Computed values

SrCa5Br12 in C2/m by r2SCAN+rVV10 → m*e (∥ layers) 0.74 m₀, conduction-band density-of-states effective mass 2.4 m₀, NC (300 K) 9.5e+19 cm^-3, energy offset of the second conduction band from the first 0.06 eV, effective mass of holes 1.2 m₀, effective hole mass in the layer plane 2.3 m₀
tetragonal MgPd9Te2 in P4/mmm by DFT (r2SCAN) → product of resistivity and electron mean free path along the least favourable axis 54.5 ×10⁻¹⁶ Ω m²
orthorhombic Pd14AgGe in Amm2 by DFT (r2SCAN) → DOS at the Fermi level 1.16 per eV per atom
C19H13N3 in P-1 by r2SCAN+rVV10 → conduction-band density-of-states effective mass 9.2 m₀, NC (300 K) 7e+20 cm^-3, energy offset of the second conduction band from the first 0.09 eV, effective mass of holes 7.2 m₀, hole density-of-states effective mass 6.7 m₀, effective density of states for holes at T = 300 K 4.4e+20 cm^-3
rhombohedral Cs2B12Br12 in R-3 by r2SCAN+rVV10 → electron mass m* in the basal (ab) plane 0.67 m₀, electron effective mass me* along the c direction 0.53 m₀
monoclinic MgMn2S4 in P2/m by DFT (r2SCAN) → bulk modulus 44 GPa
Na2LiVF6 in P21/c by r2SCAN+U shifted to the HSE06 gap → static refractive index n(0) 1.44, optical dielectric constant 2.08, index of refraction n for 589 nm light 1.45, double refraction at long wavelengths 0.005, Δn at 589 nm 0.005, Abbe number Vd 76
MgRh2Bi4 in R-3m by r2SCAN+rVV10 → interband contribution to ε2 at 0.5 eV 48, interband contribution to ε2 at 0.75 eV 53, interband contribution to ε2 at 1 eV 43, interband contribution to ε2 at 1.25 eV 38, interband contribution to ε2 at 1.5 eV 32, interband contribution to ε2 at 2 eV 19
cubic CoBe4Ga in F-43m by r2SCAN shifted to the HSE06 gap → direct absorption coefficient at 589 nm 50 per μm, ideal solar cell efficiency for a 0.5 μm thick absorber with direct absorption only 0.1 %
MnZrBr6 in P-31c by hybrid DFT (HSE06) → calculated min. direct gap 3.42 eV
cubic Rb2HgZnF6 in Fm-3m by DFT (r2SCAN) → E_hull 0.0 meV atom⁻¹, energy of cohesion 3.37 eV/atom, ρ 5.70 g/cm³, ΔEf with SOC -2.496 eV/atom
cubic Rb2KAlCl6 in Fm-3m by r2SCAN+rVV10 → distance between the nearest aluminum and chlorine atoms 2.32 angstrom, distance between the nearest potassium and chlorine atoms 2.89 angstrom, distance between the nearest rubidium and chlorine atoms 3.70 angstrom